First-principles data

compound	symmetry	system	theory	result
double perovskite Sr2InSbO6	-	-	r2SCAN meta-GGA	enthalpy of formation -2.42 eV atom⁻¹
AgZn7Al7GeP8S8	R3m, No. 160	-	r2SCAN meta-GGA	optical dielectric constant calculated with r2SCAN 6.70
AcGaO3	R-3c, No. 167	-	HSE06 hybrid DFT	V/N 12.2 Å3/atom
ScAl2Se4	R-3m	no spin	r2SCAN+rVV10	theoretical density 4.11 g/cc; E_coh per atom 4.42 eV atom⁻¹; D(E_F) 0.418 per eV per atom
Lu2Y2C3	I213	-	r2SCAN's bands and phonons, by Fröhlich's formula	Fröhlich parameter max(α_e, α_h) with r²SCAN phonons 0.6
Sc2Hf3N6	C2/m, No. 12	-	r2SCAN meta-GGA	V/N 12.6 Å3/atom
RbHf9N10	P63/mmc, No. 194	-	r2SCAN meta-GGA	modulus of elasticity in shear 136 GPa; E 336 GPa
VWO5	P-1, No. 2	-	r2SCAN+U	V/N 12.9 Å3/atom